Calculated properties

- RbCoI3 (space group Pm-3m, cubic): r²SCAN linear response Curie-Weiss temperature from linear response -187 K
- CaFe2O2Se2 (space group P21/c, monoclinic), transition: Néel: r²SCAN linear response Curie-Weiss temperature from linear response -1567 K, width of the magnon spectrum calculated by linear response 186 meV, magnon velocity vm calculated by the linear-response method 61.4 km/s